Computed values

Formula; Symmetry; System; Functional; Result
SbAs3S6; No. 7; gap: HSE06, wavelength: 589, thickness: 500; r2SCAN+rVV10; computed EP at the smallest direct gap 0.00 eV
NaBaSb; No. 189; -; r2SCAN+rVV10; computed EP at the smallest direct gap 1.24 eV
TeSe; No. 152; -; r²SCAN; "computed EP at the smallest direct gap 1.92 eV; computed absorption onset relative to the band gap 0.25 eV"
anti-K2NiF4-type Ba4As2O; -; -; r²SCAN; "computed EP at the smallest direct gap 2.30 eV; computed absorption onset relative to the band gap 0.05 eV"
BaGe2S5; No. 227; -; r2SCAN+rVV10; computed EP at the smallest direct gap 0.00 eV
LiAlGe2As4; No. 82; -; r2SCAN+rVV10; computed EP at the smallest direct gap 2.85 eV
RbNaSn2P2; No. 187; gap: HSE06, wavelength: 589, thickness: 500; r²SCAN; computed EP at the smallest direct gap 2.20 eV
Hg8Sb3O4F15; No. 2; gap: G0W0, wavelength: 589, thickness: 500; r²SCAN; computed EP at the smallest direct gap 0.41 eV
Hg2Sb4O5Br4; C2; -; r²SCAN; computed EP at the smallest direct gap 1.13 eV
Ge2TeSe; R3m; -; r²SCAN; computed EP at the smallest direct gap 2.16 eV
NaCa4Ta3S12; No. 122; -; r²SCAN; computed EP at the smallest direct gap 0.41 eV
K2AgAs; No. 63; -; r2SCAN+rVV10; "computed EP at the smallest direct gap 0.31 eV; computed absorption onset relative to the band gap 0.36 eV"